First-principles data

a free-standing (011) film of 8 cation layers cut from polar orthorhombic (Pca21) ZrO2, polar axis c, with 1 NH3 taken up on each face per 38 Å² cell; one-shot HSE06 on r2SCAN+rVV10 orbitals and geometries (remark: not checked against measurements; includes the effect of the field from its faces' net charge; the bare film is only metastable; it may have no barrier to the lower form; only metastable); total-energy change on adsorption per NH3 added to the pristine slab (negative if stabilizing) -1.076 eV